Calculated properties

compound, case, method, remark, closest W-Si approach [angstrom], Bader charge on the tungsten solute [e], change in grain boundary normal expansion with respect to the clean boundary [angstrom]
C11b MoSi2 bicrystal with W-for-Mo substitution at its (112)[1-10] symmetric tilt boundary, 2.44 solute atoms per nm², DFT-r2SCAN, the solute's site lies off the boundary plane, 2.59, 0.32, 0.00